Calculated properties

| crystal | space group | functional | result |
|---|---|---|---|
| SrYPt2 | Amm2 | BLYP | volume 25.8 Å³/atom |
| ZrSSe | R-3m | rev-vdW-DF2 | volume 24.2 Å³/atom |
| BaSrCa2O8 | C2/m | G0W0+BSE | binding energy E_bind of the lowest momentum-direct exciton 2.230 eV; optical gap (lowest bright exciton) 5.089 eV; RI at 589 nm (incl. excitons) 1.789 |
| V2W | I4/mmm | HSE | volume 13.9 Å³/atom |